Simulation summary

LDA predicts that the (001) surface of PtNiSiGe (P21) (14.1 Å film) has a surface energy σ of 1.4 J/m2.